First-principles data

We ran LAK on r²SCAN geometries on 3C-SiC:Tl (F-43m, [Tl] = 1.5×10²¹ cm⁻³, 3.12% of C sites) (periodic array of neutral dopants, at the undoped r2SCAN lattice, no spin-orbit coupling) (remark: not checked against measurements) and found that its computed mean energy of the second-lowest majority-spin impurity band in the gap (above the valence band edge) is 1.77 eV, its computed bottom of the second-lowest majority-spin impurity band in the gap (above the valence band edge) is 1.64 eV, its computed top of the second-lowest majority-spin impurity band in the gap (above the valence band edge) is 1.99 eV, its filling of the second-lowest majority-spin impurity band in the gap is 100 %, its share on Tl of the second-lowest majority-spin impurity band in the gap is 31 % and its share on Tl's neighbors of the second-lowest majority-spin impurity band in the gap is 25 %.
We ran TASK on r²SCAN geometries on MgZnO2 (Pmc21) with Mo on 6.25% of the Mg sites (1.3×10²¹ cm⁻³) (ordered alloy, periodic array of neutral dopants, at the undoped r2SCAN lattice, site symmetry 1, no spin-orbit coupling) (remark: not checked against measurements; another form is close in energy, and other methods may prefer it; its carriers are neither clearly free nor bound) and found that its computed mean energy of the second-lowest majority-spin impurity band in the gap (above the valence band edge) is 2.78 eV, its computed bottom of the second-lowest majority-spin impurity band in the gap (above the valence band edge) is 2.78 eV, its computed top of the second-lowest majority-spin impurity band in the gap (above the valence band edge) is 2.78 eV, its filling of the second-lowest majority-spin impurity band in the gap is 100 %, its share on Mo of the second-lowest majority-spin impurity band in the gap is 77 % and its share on Mo's neighbors of the second-lowest majority-spin impurity band in the gap is 16 %.
When cubic diamond (Fd-3m) with 1.56% substitution of C by In (dopant density 2.8×10²¹ cm⁻³) (periodic array of neutral dopants, at the undoped r2SCAN lattice, no spin-orbit coupling) is calculated with HSE06 on r²SCAN geometries (remark: not checked against measurements; the valence band edge is ill-defined), the computed mean energy of the second-lowest majority-spin impurity band in the gap (above the valence band edge) is 0.66 eV, the computed bottom of the second-lowest majority-spin impurity band in the gap (above the valence band edge) is 0.49 eV, the computed top of the second-lowest majority-spin impurity band in the gap (above the valence band edge) is 1.00 eV, the filling of the second-lowest majority-spin impurity band in the gap is 100 %, the share on In of the second-lowest majority-spin impurity band in the gap is 24 % and the share on In's neighbors of the second-lowest majority-spin impurity band in the gap is 34 %.
We ran LAK on r²SCAN geometries on the F-43m BAs host with oxygen incorporated at 1.56% of the arsenic lattice positions (5.7×10²⁰ cm⁻³) (periodic array of neutral dopants, at the undoped r2SCAN lattice, site symmetry mm2, no spin-orbit coupling) (remark: not checked against measurements; another form is close in energy, and other methods may prefer it) and found that its computed mean energy of the second-lowest majority-spin impurity band in the gap (above the valence band edge) is 0.77 eV, its computed bottom of the second-lowest majority-spin impurity band in the gap (above the valence band edge) is 0.63 eV, its computed top of the second-lowest majority-spin impurity band in the gap (above the valence band edge) is 0.93 eV, its filling of the second-lowest majority-spin impurity band in the gap is 0.0 %, its share on O of the second-lowest majority-spin impurity band in the gap is 4 % and its share on O's neighbors of the second-lowest majority-spin impurity band in the gap is 52 %.